Calculated properties

Within r2SCAN, rhombohedral Au6Zn8Ga (R-3, No. 148) is found to have a mean Bader basin volume (Au) of 22.3 Å³, a mean Bader basin volume (Zn) of 13.9 Å³ and a mean Bader basin volume (Ga) of 13.9 Å³.
Within r2SCAN, tetragonal TiNbZn (P4/nmm, No. 129) is found to have a nearest neighbours (Zn–Zn) of 2.70 Å and a nearest neighbours (Ti–Nb) of 2.78 Å.